r²SCAN with semicore states predicts that a Ga atom (bonded to 4 O at 1.79 to 1.87 Å) in low-density amorphous structure of InGaZnO₄ at 5.24 grams per cubic centimetre (defect-free quenched configuration #2) (remark: such values missed their lab check; a learned potential made the glass) has a quadrupole interaction constant C_Q of the ⁷¹Ga nucleus of -21.7 MHz.